First-principles data

| crystal | space group | case | method | remark | result |
|---|---|---|---|---|---|
| amorphous Si3N4 surface with 4.3 NH2 nm⁻² and 4.3 NH nm⁻² | - | reaction N-[C2H6ClSi]* + MoO2Cl2 → N-MoOCl2(O[C2H6ClSi])* at a full inhibitor layer of dichlorodimethylsilane (bound by SiMe2Cl2 + H* → SiC2H6Cl* + HCl; 2.6 per nm²), 1.16 nm² cell | rev-vdW-DF2//r2SCAN+rVV10 | not checked against measurements; its edge-sharing tetrahedra may be unusually reactive; one patch of a glass that a learned potential made; the slab has a lower form | E(adsorbed products) − E(separated reactants) -0.44 eV |
| O vacancy next to 2 substitutional N on 2 neighboring O sites, near the interface of amorphous HfO2 on amorphous In2O3 | - | 0.6 Å into the amorphous In2O3 from interface 1 | HISS | one site in one model; one charge is only metastable; includes a wider rearrangement of the stack; the same calculation in HSE06 missed its lab check | trap energy ET − EV for the 0/-1 transition, with respect to the a-In2O3 valence band 4.83 eV; trap energy ET − EV for the 0/-2 transition, with respect to the a-In2O3 valence band 4.18 eV |
| single Cu adatom on Mo(110) with Ga in a quarter of its top layer | - | - | transition-state theory on RPBE with r2SCAN+rVV10's prefactor | not checked against measurements; the added element's arrangement is assumed | k_hop per path along the easiest direction (T = 25 °C) 62000 s⁻¹; k_hop per path along the easiest direction (T = 100 °C) 1.8e+06 s⁻¹; k_hop per path along the easiest direction (T = 250 °C) 8.6e+07 s⁻¹; k_hop per path along the easiest direction (T = 400 °C) 7.3e+08 s⁻¹ |
| Ti3O (titanium oxide) | #163 | - | RPBE//rev-vdW-DF2 | not checked against measurements | free energy of formation at 200 °C from solid titanium and O2 gas at 1 bar, with harmonic phonons -1.151 eV/atom; free energy of formation at 300 °C from solid titanium and O2 gas at 1 bar, with harmonic phonons -1.123 eV/atom; free energy of formation at 400 °C from solid titanium and O2 gas at 1 bar, with harmonic phonons -1.095 eV/atom |
| amorphous In-Ga-O with In:Ga = 1:1 | - | O atom (bonded to 1 In and 2 Ga; 2.78 Å from the defect) at interstitial H (charge -1; as a hydroxyl; nearest metals Ga at 2.3 Å, In at 2.5 Å, In at 2.8 Å, In at 3.1 Å and In at 3.4 Å) | DFT-r2SCAN | such values missed their lab check; a learned potential made the glass; metals trap two of the electrons, and in HSE06 such forms are almost never as stable as charge +1; includes a lasting rearrangement of the glass | ¹⁷O quadrupole coupling constant (C_Q) 4.77 MHz; asymmetry parameter of the nuclear quadrupole interaction 0.25 |
| free-standing (110) slab of monoclinic (P21/c) Hf0.5Zr0.5O2 with 8 cation layers | - | Hf and Zr in alternate planes, 1×2 cell, bare | r2SCAN+rVV10 | not checked against measurements | ECN of cation layer 1 from the higher-vacuum-level face 5.3; ECN of cation layer 2 from the higher-vacuum-level face 6.5; ECN of cation layer 3 from the higher-vacuum-level face 6.7; ECN of cation layer 4 from the higher-vacuum-level face 6.7; ECN of cation layer 5 from the higher-vacuum-level face 6.7; ECN of cation layer 6 from the higher-vacuum-level face 6.7 |
| 4H-SiC | - | vacant Si site, 4H polytype, charge -1, spin 3/2, on the hexagonal site of Si, about C3v symmetry, nucleus: Si with 4 C at 1.89 Å, 4.66 Å from the atom with the most spin, mean of 3 alike | r2SCAN on HSE06 geometries | the isotropic part lacks core polarization | ²⁹Si isotropic hyperfine coupling constant -1.57 MHz; ²⁹Si dipolar hyperfine coupling T (A∥ = a_iso + 2T) -0.30 MHz |
| monoclinic HfO2 | - | Mn replacing Hf, charge +2, spin 5/2, about C1 symmetry, nucleus: Mn with 6 O at 1.83 to 2.05 Å, part of the defect and with the most spin | DD-PBE0 on HSE06 geometries | - | atomic spin population (Voronoi partitioning) 2.922 electrons |
| dissociative electron ionisation of an isolated CrI3 molecule giving neutral CrI2, I⁺ and 2 outgoing electrons | - | - | PBE0-D3(BJ)//ωB97X-D3(BJ) | not checked against measurements; includes a large, rough spin-orbit shift | thermochemical threshold at 0 K 11.98 eV |
| H2 adsorbed on Si(100)-(2×1), with one H on each dimer atom | - | coverage 0.85 per nm², intact | r2SCAN+rVV10 | - | net charge of the adsorbed species by Bader partitioning -0.01 e; adsorption-induced vacuum level shift 0.00 eV |
| Cu-Al compound Cu2Al3 | #164 | vacant Cu site | DFT-r2SCAN | not checked against measurements; a lower path may exist | saddle-point volume minus initial-state volume for a basal-plane jump 5.4 Å^3; effective attempt frequency from the Vineyard formula, within the basal plane 95 THz; modulus of the saddle-point imaginary phonon frequency for migration perpendicular to the c axis 3.0 THz |
| splitting of surface-bound Ta(HCl)(NH)Cl3 into surface-bound Ta(NH)Cl3 and HCl on the nitrogen-terminated (10-11) face of the epsilon phase of TaN | - | - | harmonic transition-state theory on r2SCAN+rVV10//rev-vdW-DF2 | the same calculation in rev-vdW-DF2 missed its lab check on barriers; a reactant or product has no intact minimum | log10 of the forward rate constant in s⁻¹ at 200 °C 12.3; log10 of the forward rate constant in s⁻¹ at 300 °C 12.4; log10 of the forward rate constant in s⁻¹ at 400 °C 12.5 |
| methyl-functionalized amorphous SiO2 (model of SiOCH) with 2.8 Si-CH3/nm² and 1.4 OH/nm² | - | reaction O-H* + RuCpEt(CO)2 → O-Ru(C5H5)(CO)2* + C2H6 (RuCpEt(CO)2 = dicarbonyl(cyclopentadienyl)(ethyl)ruthenium) at a full inhibitor layer of bis(dimethylamino)dimethylsilane (bound by SiMe2(NMe2)2 + H* → SiC4H12N* + C2H7N; 0.7 per nm²), 1.45 nm² cell | optB88-vdW//r2SCAN+rVV10 | not checked against measurements; one patch of a glass that a learned potential made; the separated products may be too high; the slab may have a lower form | net reaction energy with reactants and products at infinite separation -0.13 eV |
| bare Ir(111) surface | - | surface Ir atom (bonded to H and 9 Ir, and to C of the adsorbate; 0.1 Å above the adsorbate-free surface's top heavy atom) beside intact adsorbed (1,3-cyclohexadiene)(methylcyclopentadienyl)iridium, coverage 0.98 per nm² | r2SCAN ΔSCF on r2SCAN+rVV10 geometries | its lab check passed, but had no case like this; partly dissociated, with a bond stretched by over 18% | binding energy Eb of the iridium 4f7/2 level with respect to the Fermi energy after calibration to one experimental line 60.58 eV; EB(Ir 4f7/2) − EB(substrate Ir 4f7/2) -0.22 eV; initial-state component of the Ir 4f7/2 binding energy shift with respect to the substrate line -0.29 eV; Ir 4f7/2 XPS shift due to final-state effects, measured from the substrate's own peak 0.07 eV |
| gas-phase reaction cod → cyclo[CCH2CH2CHCHCH2CH2CH] + H | - | cod: 1,5-cyclooctadiene | PBE0-D3(BJ) | not checked against measurements | ΔHr(T = 298 K) 418.9 kJ/mol; entropy of reaction at 298 K and 1 bar 127 J/(mol K) |
| clean C54-TiSi2(001) | - | reaction Hf(OiPr)4 → Hf(OiPr)3* + OiPr* (with further changes of bonds; Hf(OiPr)4 = tetraisopropoxohafnium), 1.57 nm² cell | rev-vdW-DF2//r2SCAN+rVV10 | not checked against measurements; other bonds change too; the slab has a lower form | E(adsorbed products) − E(separated reactants) -3.64 eV |
| dissociation step *Ti(NH2)(HI)I2 → *Ti(NH2)I2 + *HI on the (100) facet of TiN terminated by both N and Ti | - | - | RPBE//rev-vdW-DF2 | this method puts whole depositions too far uphill; a bond is so stretched that an adsorbate may be little more than its pieces | reaction energy for separately adsorbed reactants and products -0.08 eV |
| gaseous Mo(OH) | - | name: hydroxomolybdenum | binary-encounter-Bethe (BEB) theory on Hartree-Fock orbitals with an ωB97M-V threshold | not checked against measurements; Hartree-Fock's electronic state may differ from DFT's | total electron-impact ionization cross section Q_ion(8 eV) 0.0980 Å²; total electron-impact ionization cross section Q_ion(10 eV) 0.508 Å²; total electron-impact ionization cross section Q_ion(12 eV) 1.14 Å²; total electron-impact ionization cross section Q_ion(15 eV) 2.24 Å²; total electron-impact ionization cross section Q_ion(20 eV) 3.86 Å²; total electron-impact ionization cross section Q_ion(30 eV) 5.79 Å² |
| bcc Fe | - | substitutional Ti | DFT-PBEsol | - | solute local moment -0.5 μB; ΔM_tot (defective minus pristine cell) -3.6 μB |
| single Hf atom on a freestanding h-BN monolayer with a tetravacancy made by removing one nitrogen atom and its three nearest neighbours | - | where it lands | r2SCAN+rVV10 | - | q_Bader(Hf) 2.51 e; atomic moment of hafnium by Hirshfeld analysis 0.02 μB; net spin moment 2 μB; shortest Hf-N distance 2.06 Å; shortest Hf-B distance 2.51 Å |
| low-density amorphous InGaZnO4 (5.53 g/cm³) | - | O atom (bonded to 5 Zn; 2.52 Å from the defect) at interstitial H (charge -1; as H on metal; nearest metals Zn at 1.7 Å, Zn at 1.9 Å, Zn at 2.1 Å, Ga at 2.7 Å and Zn at 2.7 Å) | LAK on r2SCAN geometries | such values missed their lab check; a learned potential made the glass; usually not the lowest form at this charge | ¹⁷O quadrupole coupling constant (C_Q) 2.95 MHz |
| Sr-Ni-Sn compound SrNi4Sn2 | #140 | r2SCAN structure | DFT-r2SCAN | - | a-axis ρ₀λ figure of merit in the constant-mean-free-path approximation 19.0 ×10⁻¹⁶ Ω m²; resistivity–mean free path product for transport along c, constant-λ approximation 10.4 ×10⁻¹⁶ Ω m²; ρλ (constant λ, from direction-averaged σ) 14.9 ×10⁻¹⁶ Ω m² |
| amorphous In-Ga-Zn oxide (In:Ga:Zn = 1:4:1) | - | O atom (bonded to 3 Ga; 3.17 Å from the defect) at interstitial H (charge +1; as a hydroxyl; nearest metals In at 2.4 Å, Ga at 2.5 Å, Ga at 2.6 Å, Ga at 2.8 Å and Ga at 3.0 Å) | LAK on r2SCAN geometries | such values missed their lab check; a learned potential made the glass | ¹⁷O quadrupole coupling constant (C_Q) 5.51 MHz |
| Ruddlesden–Popper (RP) compound Sr3Hf2O7 | - | (001) film at +2% biaxial strain, space group Cmc21 | DFT-PBEsol | not checked against measurements | calculated band gap Eg 3.9 eV |